- alpha-quartz SiO2 (P3_221), pair made of H at an interstitial site and P substituting for Si, charge -1, spin 1/2, about C1 symmetry, nucleus: P with 1 H at 1.44 Å and 4 O at 1.67 to 1.77 Å, part of the defect and with the most spin: r2SCAN on HSE06 geometries (remark: this charge is never the stable one; the isotropic part lacks core polarization) ³¹P isotropic hyperfine interaction a_iso 2530 MHz, ³¹P anisotropic hyperfine coupling constant b (A∥ = a + 2b) 149 MHz
- (2×1) phase of Cl-covered Si(001), reaction PH3(g) + Cl* → PH2* + HCl(g) (exchange with a surface group; the two bonds swap partners) at a surface Ge atom next to Si, 2.36 nm² supercell: transition-state theory on HSE06-D3(BJ)//r2SCAN+rVV10 (remark: not checked against measurements) log10 of the rate in s⁻¹ per unoccupied site for gas-phase reactant at 1 Torr crossing the barrier at 400 °C -1.3, log10 of the rate in s⁻¹ per unoccupied site for gas-phase reactant at 1 Torr crossing the barrier at 600 °C -0.4, log10 of the rate in s⁻¹ per unoccupied site for gas-phase reactant at 1 Torr crossing the barrier at 800 °C 0.2, log10 of the rate in s⁻¹ per unoccupied site for gas-phase reactant at 1 Torr crossing the barrier at 1000 °C 0.6